Simulation summary

crystal, case, theory, result
polar o-phase of HfO2 (Pca2₁), "clamped to the polar phase's (111) plane at -2% biaxial strain, in its own lowest orientation", r2SCAN+rVV10, mean q_B(Hf) 2.73 e; mean q_B(O) -1.36 e
polar o-phase of Hf0.5Zr0.5O2 (Pca2₁), "clamped to the polar phase's (111) plane at +1% biaxial strain, in its own lowest orientation, one quasi-random Hf16Zr16O64 cell", r2SCAN+rVV10, mean q_B(Hf) 2.73 e; mean q_B(Zr) 2.69 e; mean q_B(O) -1.36 e